DFT results

Task: estimate the DFT-r2SCAN result for AlInZn₃N₄ (I4̄m2, no. 119).
Answer: volume 13.9 Å³ per atom

Task: estimate the r2SCAN+U result for KLaFe12O20 (F23).
Answer: volume 14.7 Å³ per atom

Q: What does r2SCAN+rVV10 give for TiSb₂O₇ (P2₁2₁2, no. 18) (spin-restricted)?
A: The volume is 11.1 Å³ per atom.

Q: What does DFT-r2SCAN give for PtSr (Cmcm, no. 63)?
A: The volume is 26.4 Å³ per atom.

Q: What does DFT-r2SCAN give for Bi₄CoLa₂ (P4̄m2, no. 115)?
A: The volume is 30.2 Å³ per atom.

Q: What does r2SCAN+U give for MnSrGeO₅ (C2/m, no. 12)?
A: The volume is 11.6 Å³ per atom.

Task: estimate the DFT-r2SCAN result for La₃BaAs₃S (P6₃/mmc, no. 194).
Answer: volume 30.2 Å³ per atom

Task: estimate the DFT-r2SCAN result for TiMg₃O₅ (P6₃/mmc, no. 194).
Answer: volume 10.4 Å³ per atom